DFT results

* a free-standing (010) film of 6 cation layers cut from polar orthorhombic (Pca21) Hf0.5Zr0.5O2, polar axis c, Hf and Zr in alternate planes, with 2 H2O taken up on each face per 27 Å² cell: one-shot HSE06 on r2SCAN+rVV10 orbitals and geometries (remark: this method missed its lab check; sensitive to the arrangement of H; the k-mesh can miss a band edge) ionisation energy (from the bulk band edge, mean of both faces) 7.76 eV
* a free-standing (111) film of 5 cation layers cut from monoclinic (P21/c) ZrO2, with 4 × (O replaced by 2 F) on each face per 49 Å² cell: r2SCAN+rVV10 (remark: not checked against measurements; the k-mesh can miss a band edge) ionisation energy (mean of both faces) 9.83 eV, electron affinity (mean of both faces) 5.54 eV, computed band gap (counting any surface states) 4.29 eV
* a free-standing (110) film of 5 cation layers cut from polar orthorhombic (Pmn21) HfO2, indexed on a 3.4 × 5.1 × 3.8 Å cell, with 1 HF taken up on each face per 47 Å² cell: one-shot HSE06 on r2SCAN+rVV10 orbitals and geometries (remark: this method missed its lab check; sensitive to the arrangement of H; the k-mesh can miss a band edge) ionisation energy (from the bulk band edge, mean of both faces) 8.44 eV